| formula | space group | system | theory | remark | surface energy [J/m2] |
|---|---|---|---|---|---|
| (100) HfIr<sub>2</sub>In surface | I4/mmm, #139 | 4.3 Å slab | HSE06 | doubtful: it includes the strain energy of another functional's geometry | 2.11 |
| Ti4SnC2Se | P-6m2 | (11-20) surface, 6.4 Å film | r²SCAN+rVV10 | - | 2.32 |